rev-vdW-DF2 run on ordered Sn0.5Ge0.5O (#8) finished: lattice constant a = 4.879 Å, lattice constant b = 4.704 Å, lattice constant c = 11.59 Å, density = 5.580 g/cm³, mean distance to the nearest neighbour = 1.988 Å, β of the conventional cell = 91.02 °
SCAN run on Sr5Zr3Si8 (#5) (remark: doubtful: it includes the strain energy of another functional's geometry) finished: formation energy = -0.41 eV per atom
DFT (PBEsol) run on NdNiPdAl3 (#194), biaxially strained by -0.5% in the (0001) plane finished: strain normal to the (0001) plane = 0.322 %
DFT (r2SCAN) run on CsYMg8 (#12) finished: density of states within about 0.2 eV of the Fermi level = 0.760 states/eV per atom
DFT (PBE) run on ordered Ge0.25Si0.75O2 (#10), biaxially strained by +2% in the (001) plane finished: calculated band gap = 3.15 eV
GW (G₀W₀@PBE) run on CsInClBr (#99) finished: calculated smallest direct gap = 4.335 eV
DFT (PBE) run on Ba2SrZr2SnO9 (#156), biaxially strained by +1% in the (0001) plane finished: strain normal to the (0001) plane = -0.691 %
rev-vdW-DF2 run on FeNbS2Te2 (#187) finished: magnetic moment = 0.25 μB per atom